the Pb2AcNaS4 (100) surface in I4/mmm, tetragonal (d_slab = 5.9 Å) was studied in PET-OMat-S (machine-learned potential), where its surface energy per unit area equals 0.21 J/m².
the Al5AsSb4 (100) surface in Imm2, orthorhombic (d_slab = 6.4 Å) was studied in DFT-r2SCAN, where its surface energy per unit area equals 0.70 J/m².
Within DFT (LDA), the AgPt (010) surface in Pmmn, orthorhombic (d_slab = 9.4 Å) (remark: doubtful: it includes the strain energy of another functional's geometry) is found to have a surface energy per unit area of 1.57 J/m².
the TaZr2Ge2 (100) surface in P4/mbm, tetragonal (d_slab = 10.4 Å) was studied in r²SCAN+SOC (remark: doubtful: it includes the strain energy of another functional's geometry), where its surface energy per unit area equals 2.46 J/m².
Within DFT-r2SCAN, the InPtRhSc (100) surface in I-4m2, tetragonal (d_slab = 6.4 Å) is found to have a surface energy per unit area of 1.57 J/m².
The (110) surface of Al2PSb in I-42d (6.2 Å film) was studied in DFT-HSE06, where its surface energy per unit area equals 0.81 J/m².
The (0001) surface of VMo4 in R-3m (4.5 Å film) was studied in DFT-r2SCAN, where its surface energy per unit area equals 3.23 J/m².
the NiBa2Ge (11-20) surface in R3m, rhombohedral (d_slab = 6.4 Å) was studied in DFT-r2SCAN, where its surface energy per unit area equals 0.55 J/m².
Within HISS, the Zn3Mg2S5 (100) surface in Imm2, orthorhombic (d_slab = 7.7 Å) (remark: doubtful: it includes the strain energy of another functional's geometry) is found to have a surface energy per unit area of 0.56 J/m².
Within BLYP, the LaCaSi2 (001) surface in Cmcm, orthorhombic (d_slab = 9.8 Å) (remark: doubtful: it includes the strain energy of another functional's geometry) is found to have a surface energy per unit area of 0.74 J/m².
the AlCu2Co (11-20) surface in R3m, rhombohedral (d_slab = 3.9 Å) was studied in DFT-HSE06 (remark: doubtful: it includes the strain energy of another functional's geometry), where its surface energy per unit area equals 1.45 J/m².
The (001) surface of PtSbAs in P213 (9.3 Å film) was studied in revTPSS (remark: doubtful: it includes the strain energy of another functional's geometry), where its surface energy per unit area equals 0.99 J/m².
Within MS-PBEl, the CuAu2Ta (110) surface in P4mm, tetragonal (d_slab = 6.1 Å) (remark: doubtful: it includes the strain energy of another functional's geometry) is found to have a surface energy per unit area of 1.62 J/m².
The (100) surface of Ag5Sn in Cmmm (8.4 Å film) was studied in LDA (VWN) (remark: doubtful: it includes the strain energy of another functional's geometry), where its surface energy per unit area equals 1.10 J/m².
Within DFT (LDA), the (10-10) surface of ScNiAl in P-62m (17.7 Å film) (remark: doubtful: it includes the strain energy of another functional's geometry) is found to have a surface energy per unit area of 2.22 J/m².
Within DFT-PBEsol, the HgSr2AsSb (100) surface in Cmc21, orthorhombic (d_slab = 9.2 Å) is found to have a surface energy per unit area of 0.70 J/m².
the Pt3Co (11-20) surface in R-3m, rhombohedral (d_slab = 6.8 Å) was studied in DFT-HSE06 (remark: doubtful: it includes the strain energy of another functional's geometry), where its surface energy per unit area equals 2.15 J/m².
The (100) surface of SrCaTi2O6 in I-42m (5.4 Å film) was studied in LDA+U (remark: doubtful: it includes the strain energy of another functional's geometry), where its surface energy per unit area equals 1.29 J/m².
Within HISS, the PdRh5Y6 (010) surface in Cmmm, orthorhombic (d_slab = 21.5 Å) (remark: doubtful: it includes the strain energy of another functional's geometry) is found to have a surface energy per unit area of 1.36 J/m².
Within DFT-r2SCAN, the Ru4VGe3 (100) surface in I4/mmm, tetragonal (d_slab = 6.3 Å) is found to have a surface energy per unit area of 1.46 J/m².
the Zn3TiSc2 (110) surface in P4/mmm, tetragonal (d_slab = 6.9 Å) was studied in PET-MAD-S 1.6 (machine-learned potential), where its surface energy per unit area equals 1.62 J/m².
Within DFT-PBEsol, the V2BaO6 (010) surface in P21/c, monoclinic (d_slab = 5.3 Å) is found to have a surface energy per unit area of 0.56 J/m².
Within DFT-HSE06, the Al2ScSi2 (0001) surface in P-3m1, trigonal (d_slab = 12.3 Å) (remark: doubtful: it includes the strain energy of another functional's geometry) is found to have a surface energy per unit area of 1.00 J/m².
the PbTe2 (100) surface in I4/mcm, tetragonal (d_slab = 13.8 Å) was studied in PET-MAD-S 1.6 (machine-learned potential), where its surface energy per unit area equals 0.29 J/m².